{"compound": "SnCu3", "space_group": "#194", "system": "(0001) slab, d_slab = 6.4 Å", "method": "DFT-LDA", "remark": "doubtful: it includes the strain energy of another functional's geometry", "surface energy γ [J/m²]": 1.32}